Simulation summary

When CuGa0.5Fe0.5O2 (alloy, delafossite, R-3m) is measured, the optical gap is 3.4 eV (film, direct). At the DFT-HSE06 level, FeGaCu2O4 (P-6m2) (+2.25% shear strain between [1-100] and [0001]) shows a theoretical bandgap of 1.77 eV.